SiC in F-43m, in compression along [100], other stresses relaxed by r2SCAN meta-GGA → stiffness of the softest long-wavelength acoustic mode at 28% compressive strain 38.9 GPa